Simulation summary

At the PBEsol on HSE06 geometries level, Li on Ga's site next to interstitial Li in β-Ga2O3 (C2/m) (charge 0, spin 1/2, on the Ga site with 4 O at a mean 1.84 Å, about C1 symmetry, nucleus: Li with 3 O at 1.79 to 1.95 Å, 1 Li at 2.24 Å and 1 Ga at 2.49 Å, part of the defect, 3.14 Å from the atom with the most spin) (remark: a lower, rearranged state exists) shows an isotropic hyperfine constant a(⁷Li) of -0.26 MHz, a ⁷Li dipolar hyperfine coupling T (A∥ = a_iso + 2T) of 0.53 MHz and a net spin within the atom's Voronoi cell of 0.000 electrons.